Compound, System, Theory, Remark, Reaction energy with each species adsorbed separately [eV]
N-N bond scission in adsorbed N₂ to give 2 N* on Rh(111) precovered by 6.0 N nm⁻², 1.01 nm² cell, rev-vdW-DF2, not checked against measurements; the layer rearranges into a lower form than its reference; the layer has a lower arrangement that the search missed, 1.19
"H-transfer step from adsorbed N₂H₄ to the Cu(111) surface, N₂H₄* → NH₂NH* + H*", -, r2SCAN+rVV10//rev-vdW-DF2, not checked against measurements, -0.19